Calculated properties

SnTiGe2Te2 (space group P4mm), -1.2% uniaxial strain along [001] / LDA / lowest zone-center optical phonon frequency (negative if imaginary): 35.85 cm^-1
MgYAu2Hg2 (space group P-3m1) / PBEsol / lowest zone-center optical phonon frequency (negative if imaginary): 39.71 cm^-1
GaVO4 (gallium orthovanadate) (space group F-43m), same cell size and shape as AlVO4 / PBEsol+U / lowest zone-center optical phonon frequency (negative if imaginary): -153.4 cm^-1
Al4Se3S3 (space group Cm) / PET-OMAD-S+D3(BJ) (machine-learned potential) / lowest zone-center optical phonon frequency (negative if imaginary): 53.69 cm^-1
Ru3Pt2Ni (space group P4/mmm), under biaxial strain of +1.5% in the (100) plane, other dimensions fixed / HSE06 / lowest zone-center optical phonon frequency (negative if imaginary): 85.60 cm^-1
Mn2STe (space group Pmn21), at 1.5 GPa / r2SCAN / lowest zone-center optical phonon frequency (negative if imaginary): 41.12 cm^-1
Hf3TiC4 (space group Pmmm) / PET-OMat-S (machine-learned potential) / lowest zone-center optical phonon frequency (negative if imaginary): 133.9 cm^-1
L12 Ni3Ge, uniaxially strained by +1.6% along [111] / r2SCAN / lowest zone-center optical phonon frequency (negative if imaginary): 159.0 cm^-1
Sc3In3TiSe8 (space group R-3m) / PBEsol / lowest zone-center optical phonon frequency (negative if imaginary): 35.20 cm^-1
Ag7Sn (space group Fm-3m) / LDA / lowest zone-center optical phonon frequency (negative if imaginary): 70.36 cm^-1
LiNa2BN2 (space group I4/mmm) / PET-OMAD-S (machine-learned potential) / lowest zone-center optical phonon frequency (negative if imaginary): -194.9 cm^-1
GaAl3P4 (space group P3m1), same cell size and shape as GaAl3As4 / r2SCAN / lowest zone-center optical phonon frequency (negative if imaginary): 79.57 cm^-1 / direction-averaged optical dielectric constant: 8.122 / n_∞ (orientational average): 2.850
Cd2Hg3S3Se2 (space group Imm2), (001) biaxial strain, ε = +1.2% / Stillinger-Weber (force field) / lowest zone-center optical phonon frequency (negative if imaginary): 43.78 cm^-1
Zn2PbSiN4 (space group Pm) / PBEsol / lowest zone-center optical phonon frequency (negative if imaginary): 77.15 cm^-1
La2ZnAl3 (space group R-3m) / PET-MAD-S 1.6 (machine-learned potential) / lowest zone-center optical phonon frequency (negative if imaginary): 86.36 cm^-1
Nb2Ti3Mn (space group R-3m) / SevenNet-l3i5 (machine-learned potential) (remark: doubtful: it relaxed to a cell whose proportions differ from the given one's by over 8%) / lowest zone-center optical phonon frequency (negative if imaginary): 74.89 cm^-1
NbTaMo4 (space group Cmm2) / PBEsol / lowest zone-center optical phonon frequency (negative if imaginary): 66.20 cm^-1
NiAu4Ag (space group P4/mmm) / BEEF-vdW / lowest zone-center optical phonon frequency (negative if imaginary): 47.48 cm^-1
Li2TeI6 (space group P-31m) / r2SCAN+D3(BJ) / lowest zone-center optical phonon frequency (negative if imaginary): 48.31 cm^-1
CaAg4P2 (space group Cmmm), at a pressure of 2.5 GPa / PBEsol / lowest zone-center optical phonon frequency (negative if imaginary): 80.08 cm^-1
BaTiWO6 (space group P312) / PBEsol / lowest zone-center optical phonon frequency (negative if imaginary): -101.1 cm^-1 / direction-averaged optical dielectric constant: 4.545 / n_∞ (orientational average): 2.132 / birefringence (n_e − n_o): -0.356
SrCuO2 (space group Cmcm), at a pressure of 2.5 GPa / HSE06 / lowest zone-center optical phonon frequency (negative if imaginary): 82.74 cm^-1
V5Pd (space group Cmmm), at a pressure of 1.5 GPa / r2SCAN / lowest zone-center optical phonon frequency (negative if imaginary): 145.6 cm^-1
Mg2Al2S3Te2 (space group P-3m1), (0001) biaxial strain, ε = -2.4% / rVV10 / lowest zone-center optical phonon frequency (negative if imaginary): 31.11 cm^-1